Calculations on a Si vacancy near the interface of ZrO2/SiO2 on Si(001) (7.2 Å into the Si from interface 1, the upper (001) face of Si against SiO2, at a site bonded to 4 Si) with HISS (remark: one site in one model; a nearby site is lower; a lower state of another sort isn't counted; the defect moves or rebonds away from this site; not converged with the cell's size; the same calculation in HSE06 missed its lab check) yield a defect effective U parameter centered on charge state -1 of 0.65 eV.
With optB86b-vdW on r²SCAN geometries, we obtain for vacancy-mediated migration of Ca in RuAl (ruthenium monoaluminide) (space group Pm-3m) (substitutional on the Ru site, paired with V_Ru) (remark: not checked against measurements) a vacancy–solute binding energy, positive for attraction of 0.33 eV.
With rev-vdW-DF2//r²SCAN+rVV10, we obtain for the reaction HBr(g) → Br(surface) + 1/2 H2(g) on initially bare Si(111), with adatoms and rest atoms (2×2), after adsorbing 7.8 Br per nm² (1.53 nm² cell) (remark: r2SCAN+rVV10 missed its lab check on metals; a rebuilt layer, which a real surface needn't reach) a mean ΔE_rxn from zero up to this coverage of -1.69 eV.
With r2SCAN, we obtain for the 15 O atoms (those within 4 Å of the defect) at an O vacancy holding one H (charge -1; as H on metal; the missing O was bonded to 1 In, 1 Ga and 2 Zn; nearest metals In at 1.6 Å, Ga at 1.6 Å, Zn at 2.5 Å, Ga at 2.9 Å and Zn at 2.9 Å) in a-InGaZnO (In:Ga:Zn = 1:1:2) (remark: not checked against measurements; a learned potential made the glass; metals trap two of the electrons, and in HSE06 such forms are almost never as stable as charge +1; without the cell's charged background, about 0.2 eV higher per unit of positive charge) an average initial-state O 1s BE shift vs. the same atoms in the defect-free cell of -0.16 eV.
With HSE06 on r²SCAN+rVV10 geometries, we obtain for zinc- and titanium-codoped wurtzite AlN, with 8.33% and 8.33% of cation sites occupied, respectively ((0001) film biaxially strained by +3%, one Al40Zn4Ti4N48 SQS, P reversal in 48 f.u., lowest path found, path unconstrained) a computed bandgap (at the transition state) of 2.87 eV.
With HSE06-D3//r²SCAN+rVV10, we obtain for HBr on Ge(100)-(2×1) where every dimer carries one SH on one atom and one H on the other, the SH always on the same side of the row (molecular adsorbate, areal density 0.78 nm⁻²) (remark: not checked against measurements) an energy of adsorption, negative when adsorption is favorable of -0.39 eV.
Calculations on a Be-for-Ga substitution paired with a Ti-for-Ga substitution (Be_Ga–Ti_Ga) in β-gallia (minimum-energy configuration at every charge state) with r2SCAN (remark: not checked against measurements) yield a defect relaxation volume in charge state +1 at EF = E_VBM of -5.9 Å³ and a relaxation volume in charge state +1 with the Fermi level at the conduction band minimum of 1.3 Å³.
Calculations on a B-for-Si substitution paired with a P-for-Si substitution (B_Si–P_Si) in 4H-carborundum (4H polytype, charge 0, Cs symmetry, local vibrational mode: the 3rd highest of 3 found about its light atoms, in a phonon gap) with r2SCAN (remark: its lab check passed, but had no case like this; the defect has a further local mode, which wasn't calculated) yield an ω_harm of 678 cm^-1 and a harmonic wavenumber ν̃ after ¹¹B → ¹⁰B isotope substitution of the defect boron atom of 685 cm^-1.
With r²SCAN molecular dynamics, we obtain for the recoil ejection of HfF3 from the surface of fluorinated monoclinic HfO2(001), with 7.6 bridging F per nm², then modified (added HF: 0.9 per nm²) (one trajectory at a recoil energy of 11.89 eV, collective outward-normal kick to HfF3 including bridging ligands, 4 Hf-O and 2 F-Hf surface bonds, Hf 1.74 Å below the highest atom, 1.06 nm² cell, 0 K, departing species defined as the kicked atoms and any ligands hanging on them, excluding any that split off) (remark: may be off, as the trajectory didn't conserve energy well) a rise of the departing fragment at a time of 17.8 fs of 0.54 angstrom, a rise of the departing fragment at a time of 35.8 fs of 1.02 angstrom, a rise of the departing fragment at a time of 56.8 fs of 1.51 angstrom, a rise of the departing fragment at a time of 82.3 fs of 2.02 angstrom, a rise of the departing fragment at a time of 113.8 fs of 2.50 angstrom and a rise of the departing fragment at a time of 157.3 fs of 3.01 angstrom.
With HSE06-D3//r²SCAN+rVV10, we obtain for C2H6 adsorbed on bare hexagonal La2O3(0001) (molecular adsorbate, areal density 0.83 nm⁻²) an energy of adsorption, negative when adsorption is favorable of -0.36 eV.
Calculations on COOH on Ir(111) with 7.8 preadsorbed Cl atoms per nm² (1.03 nm² of surface per periodic cell) with rev-vdW-DF2 (remark: the layer rearranges into a higher form than its reference, and a lower one may exist; the search may have missed a lower arrangement of the layer) yield a d(O_ads–Ir_surf), shortest of 2.11 angstrom, a d(C_ads–Ir_surf), shortest of 2.02 angstrom, a maximum O–C bond distance in the adsorbate of 1.30 angstrom and an adsorbate O–H bond length of 1.01 angstrom.
With LAK ΔSCF on r²SCAN geometries, we obtain for an O atom (neighbours Ga at 1.90 Å (which has 3 O), In at 2.10 Å (6 O), In at 2.17 Å (6 O); 2.13 Å from the defect) at an O vacancy (charge 0; the missing O was bonded to 1 In and 2 Ga; nearest metals Ga at 1.5 Å, Ga at 1.7 Å, In at 2.3 Å, In at 3.5 Å and In at 3.6 Å) in amorphous ternary oxide containing indium and gallium in a mole ratio of 1 to 1 (remark: not checked against measurements; a learned potential made the glass) an O 1s core-level shift (CLS) from the mean O binding energy in the pristine film of -0.80 eV.
Calculations on Si2Cl6 on a C54 TiSi2(131) surface terminated by both Si and Ti atoms (indexed with a < b < c) with optB88-vdW//rev-vdW-DF2 (remark: the same calculation in rev-vdW-DF2 missed its lab check on binding energies) yield a harmonic free energy of adsorption at 10 Pa and 200 °C of 0.03 eV, a harmonic free energy of adsorption at 10 Pa and 300 °C of 0.29 eV and a harmonic free energy of adsorption at 10 Pa and 400 °C of 0.55 eV.
With r2SCAN, we obtain for substitutional Mn at the Ni site of the Si-terminated NiSi2(111)/Ti-terminated TiN(111) coincident-site heterointerface (substitution at the most compressed Ni site, coverage one solute per 0.88 nm², 7 and 12 surface cells matched, relative rotation 10.9°, TiN strained -2.8% and -2.8%) (remark: not checked against measurements; an idealized interface, with no sites tried inside the TiN) an energy change on moving the solute from a substitutional site in bulk NiSi2 to the segregation site of 0.83 eV.
Calculations on gaseous SiBr3I (name: tribromoiodosilane) with G0W0@ωB97X-D3(BJ)//ωB97X-D3(BJ) (remark: not checked against measurements) yield a binding energy of occupied level 8, counted from the highest, with levels of like energy grouped of 21.9 eV, a binding energy of occupied level 9, counted from the highest, with levels of like energy grouped of 24.6 eV and a binding energy of occupied level 10, counted from the highest, with levels of like energy grouped of 25.5 eV.
Calculations on a single Ir adatom on graphene under 1.5% of biaxial tension with transition-state theory on PBEsol with r²SCAN+rVV10's prefactor (remark: the same calculation in r2SCAN+rVV10 missed its lab check on barriers; only a scale, as the barrier is under 3 kT) yield a surface-diffusion hop rate per path, lowest-barrier direction, 250 °C of 8.4e+10 s⁻¹ and a surface-diffusion hop rate per path, lowest-barrier direction, 400 °C of 1.5e+11 s⁻¹.
With r²SCAN on HSE06 geometries, we obtain for a B-for-Al substitution paired with a Li-for-Al substitution (B_Al–Li_Al) in wurtzite aluminium nitride (space group P6_3mc) (defect charge -1, electron spin 1/2, point symmetry ~C1) a summed spin population Σρ(Al) of 0.01 electrons, a summed spin population Σρ(B) of -0.02 electrons, a summed spin population Σρ(Li) of 0.02 electrons and a summed spin population Σρ(N) of 0.99 electrons.
Calculations on an ordinary Si-O bond near the interface of HfO2 with Si(001) (0.4 Å into the Si from interface 1, the upper (001) face of Si against HfO2, total charge 0, reaction: Si-O + H2O → Si-OH + H-O) with HISS (remark: one path at one site in one model; the bonds that change differ from those named; not checked against measurements) yield an initial-state energy relative to the isolated neutral site and gas-phase H2O of 0.14 eV, an energy at the top of the minimum-energy path relative to the unreacted neutral site and isolated H2O of 1.73 eV and an EFS relative to neutral site + H2O(g) of 0.87 eV.
With r²SCAN on r²SCAN+rVV10 geometries, we obtain for an unsupported (010) nanosheet comprising 6 cationic layers of orthorhombic Pca21-Hf0.5Zr0.5O2 ([001] polar axis, Hf and Zr on alternating atomic planes, NH3 adsorbed on both surfaces at 1 per 27 Å² each) (remark: not checked against measurements; the bare film is only metastable) an average adsorption energy E_ads per NH3 molecule, referenced to the clean slab (negative if favourable) of -1.523 eV.
With HSE06 (relaxed in HSE06) + transition-state theory with r²SCAN prefactors, we obtain for Cl interstitial in amorphous In-Ga-Zn-O (In:Ga:Zn = 1:2:1) (site average) (remark: a learned potential made the glass; not checked against measurements; a lower hop is often missed; one hop doesn't show how mobile it is) a log₁₀(k/s⁻¹) for the lowest-barrier Cl hop to another site, q = -1, 100 °C of -4.9, a log₁₀(k/s⁻¹) for the lowest-barrier Cl hop to another site, q = -1, 250 °C of 0.1 and a log₁₀(k/s⁻¹) for the lowest-barrier Cl hop to another site, q = -1, 400 °C of 2.9.
Calculations on the reaction Ti(CH3CH(CH3)O)2* → Ti(CH3CH(CH3)O)* + CH3CH(CH3)O* on Si/Ti-terminated Ti5Si3(0001) with harmonic transition-state theory on rev-vdW-DF2 (remark: this method missed its lab check on barriers; the program warned about an electronic state; the saddle has no imaginary mode on a rigid slab) yield a log10 of the rate constant of the forward reaction in s⁻¹ at 200 °C of 5.4, a log10 of the rate constant of the forward reaction in s⁻¹ at 300 °C of 6.7, a log10 of the rate constant of the forward reaction in s⁻¹ at 400 °C of 7.5 and a 300 °C reverse rate constant per site at unit coverages, log10(k/s⁻¹) of 2.3.
Calculations on interstitial H in amorphous In-Ga-O with an In/Ga atomic ratio of 1/2 (180-atom supercell, sample 7) with HISS + transition-state theory with r²SCAN prefactors (remark: a learned potential made the glass; the activation energy is too high, to judge by measurements) yield a common logarithm of the defect's diffusion coefficient in cm² s⁻¹, charge state +1, 300 °C of -14.0 and a common logarithm of the defect's diffusion coefficient in cm² s⁻¹, charge state +1, 400 °C of -12.2.
Calculations on a Mo interstitial (Mo_i) in MoSi2 (moly disilicide) (space group I4/mmm) with RPBE (remark: not checked against measurements; its lowest form is Mo on Si's site plus Si interstitial; may not be converged with the cell's size) yield an effective defect formation energy in the stoichiometric compound at 300 °C of 8.25 eV and a binding energy Eb (Mo on Si's site and Si interstitial, isolated defects minus complex) of 1.48 eV.
With ωB97M-V/C-PCM//B3LYP-D4 with no outer waters and a literature proton hydration energy, we obtain for H⁺ release from aqueous [Ru(C2HO4)(H2O)5]⁺ with elimination of H2O to form dissolved [Ru(C2O4)(H2O)4] (ligand, in any protonation state: oxalate) (remark: the same calculation in ωB97M-V/SMD missed its lab check) a pKa value at 25 °C of -0.9.